At the HSE06 level, the beryllium zinc cadmium selenide BeZnCd₂Se₄ (P-42m) (remark: doubtful: it includes the strain energy of another functional's geometry) shows a ΔE_mix vs. P-43m BeZn₃Se₄ and P-43m BeCd₃Se₄ of 11.83 meV atom⁻¹.